DFT-LDA gives Na$_2$HCl (space group R$\bar{3}$m) (+2% biaxial strain in the (0001) plane) a cell volume per atom of 17.6 Å^3/atom.